Computed values

- AsNbSe4, 2D sheet, in the unit cell of AsNbS4: HSE06 hybrid DFT (remark: doubtful: this k-mesh is coarse for a metal) work function 5.11 eV
- PbBi2Te4, 2D sheet: HSE03 calculated smallest direct gap 1.502 eV
- Nb4CN3 (space group Cmmm): DFT (PBE) bulk modulus 294 GPa
- cubic Na3SbSe4 (space group I-43m), +2.4% biaxial strain in the (001) plane, other dimensions held: GW (G0W0 from PBE) calculated band gap 2.19 eV
- Pb4Zr2Sb2O13 (space group Imm2), at 3 GPa: HSE06@PBE calculated smallest direct gap 3.443 eV
- Pd3Te (space group Fm-3m): DFT-LDA lattice constant a 6.335 Å, density 11.68 g/cm³, mean distance to the nearest neighbour 2.743 Å
- Sn4SSe5Te2 (space group P3m1), (0001) plane strained biaxially by +2%: PBE+D3(BJ) volume 26.8 Å³/atom
- LuYAl2O6 (space group Imm2): DFT (PBE) mean electron mass 0.79 m_e